First-principles data

HSE06 run on Ca3Ni2Ga3 (C2/m) (remark: doubtful: it includes the strain energy of another functional's geometry) finished: ΔHf = -0.40 eV per atom
r2SCAN run on intermetallic Sc₂Ti₂Ir₃ (C2/m, no. 12) finished: near-Fermi-level density of states (DOS, window half-width ≈ 0.4 eV) = 0.396 states/eV per atom
r2SCAN run on (101) intermetallic BaMg₂Bi₂ surface (I4/mmm, no. 139), t_film = 17.6 Å finished: ionization potential = 4.50 eV
PBEsol run on zirconium oxide (Zr₃O₂), (101̄1) surface slab, thickness t ≈ 12 Å finished: near-Fermi-level density of states (DOS, window half-width ≈ 0.2 eV) = 0.543 states/eV per atom
PBEsol run on GaBP2 (Cmmm) finished: ΔHf = -0.17 eV per atom
r²SCAN+SOC run on intermetallic Ca₂PdZn₃Al₄ (P4̄m2, no. 115), neutral zinc-on-aluminum antisite (site 3 of 3), 30-atom simulation cell (remark: doubtful) finished: near-Fermi-level density of states (DOS, window half-width ≈ 0.4 eV) = 0.438 states/eV per atom
PBEsol+DMFT run on (010) intermetallic Sc₃CoCu₂ surface (Cmmm, no. 65), t_film = 20.2 Å finished: maximum dynamically screened moment of a d shell in the paramagnetic state = 0.223 μ_B, maximum instantaneous local moment of a d shell = 1.446 μ_B, quasi-particle mass in units of the bare band mass = 1.135
PBEsol+D3 run on rubidium zinc telluride (Rb₂ZnTe₂) (Ibam, no. 72), phosphorus substitutional on tellurium, 1 out of 12 finished: computed max. energy gap near EF = 1.410 eV, computed E_gap (HOMO-LUMO) = 0.375 eV
r2SCAN run on (110) Si₂CGe surface (Fmm2, no. 42), t_film = 8.1 Å finished: mean nearest-neighbour (NN) spacing = 1.887 angstrom, film thickness measured between the outermost atomic centers = 7.298 angstrom, min. internuclear distance = 1.766 angstrom
HSE06 run on yttrium nickel telluride (Y₅NiTe₄) (I4/m, no. 87) finished: average volume per atom = 28.0 Å3/atom
r2SCAN run on dipotassium peroxide (KO) (Cmce, no. 64), (110) slab, t_film = 7.2 Å finished: computed VBM–CBM gap = 1.91 eV
SOGGA run on intermetallic HfV₅ (P2/m, no. 10) finished: computed VBM–CBM gap = 0.00 eV
r2SCAN run on scandium platinum silicide (ScPt₂Si₂) (P4/nmm, no. 129), antimony substitutional on silicon (4-fold site), 1 out of 16 finished: substitution energy E_sub = 1.60 eV
HSE06 run on NaAlP2Se6, As substituting for P in a sheet, 12.5% As finished: computed max. energy gap near EF = 3.003 eV, computed E_gap (HOMO-LUMO) = 3.003 eV
PBEsol run on D022 niobium trialuminide, indium substitutional on aluminum (site 2 of 2), 2.08% In doping finished: near-Fermi-level density of states (DOS, window half-width ≈ 0.4 eV) = 0.175 states/eV per atom
r2SCAN run on InCdLiTe₂Se (P1, no. 1) finished: G_Hill = 13.35 GPa, aggregate Young's modulus Y (VRH) = 34.97 GPa, E_mix (ref. LiCdInSe₃ and LiCdInTe₃, both Cm) = -6.585 meV/atom, ν (Hill average) = 0.310, vL (polycrystal) = 3.115 km/s, polycrystalline transverse sound velocity = 1.635 km/s
PBEsol+D4+SOC run on cesium strontium chloride (CsSrCl₃) (P4/mbm, no. 127), (100) slab, t_film = 7.8 Å finished: ionization potential = 6.78 eV
r2SCAN run on Sr3In2As4 (C2/m), neutral In vacancy, 27-atom cell finished: average outward displacement of the defect's nearest neighbors = 0.150 angstrom, maximum host-atom displacement = 0.186 angstrom
r²SCAN+D3(BJ) run on Mo4S2Se5Te (Pm), neutral Te-on-Mo antisite (next to 1 S, 3 Se and 2 Te), 24-atom cell finished: average outward displacement of the defect's nearest neighbors = 0.215 angstrom, maximum host-atom displacement = 0.266 angstrom
PET-OMat-S (machine-learned potential) run on Co2Au10In3Sn (Cm) finished: Debye temperature from elastic wave velocities = 140.8 K
PBEsol run on HfTiIr4Zn2 (P4/mmm), Mn substituting for Ti, 1 in 4 finished: substitution energy E_sub = 2.01 eV
r2SCAN run on tantalum ruthenium silicide (TaRu₅Si₄), (101) surface slab, film thickness ~9 Å, plane indexed on the ordered lattice, Co replacing the outermost Ru atoms finished: net spin moment = 0.06 μB/atom
SevenNet-0 (machine-learned potential) run on (101̄0) intermetallic RuCoCu surface (P3̄m1, no. 164), t_film = 8.9 Å finished: surface formation energy = 2.14 J m⁻²
r2SCAN run on NbHf₄C₂N₃ (C2/m, no. 12), neutral nitrogen-site vacancy (next to 6 Hf), 30-atom simulation cell finished: near-Fermi-level density of states (DOS, window half-width ≈ 0.4 eV) = 0.279 states/eV per atom